Calculations on Bi₃Sn₄In₄Sb [P4̄3m] with HSE06 (remark: doubtful: the cell and its end members may not have kept one structure) yield a mixing enthalpy with respect to F4̄3m InSnBi and F4̄3m InSnSb of -0.277 meV per atom.